Compound, System, Theory, Remark, Quadrupole coupling constant C_Q of ¹¹⁵In [MHz]
InGaZnO4 with an amorphous structure, "In atom (bonded to 6 O; 3.76 Å from the defect) at interstitial H (charge -1; as a hydroxyl; nearest metals In at 2.6 Å, Zn at 2.6 Å, Ga at 2.7 Å, Ga at 2.8 Å and In at 3.0 Å)", LAK on r²SCAN geometries, "such values missed their lab check, which had only other elements; a learned potential made the glass; metals trap two of the electrons, and in HSE06 such forms are almost never as stable as charge +1; includes a lasting rearrangement of the glass; the sign means little, as η is near 1", -133
In2O3 with an amorphous structure, "In atom (bonded to 6 O; 3.66 Å from the defect) at an O vacancy holding one H (charge -1; as H on metal; the missing O was bonded to 3 In; nearest metals In at 1.4 Å, In at 1.9 Å, In at 2.3 Å, In at 3.1 Å and In at 3.8 Å)", LAK on r²SCAN geometries, "such values missed their lab check, which had only other elements; a learned potential made the glass; metals trap two of the electrons, and in HSE06 such forms are almost never as stable as charge +1; the sign means little, as η is near 1", 117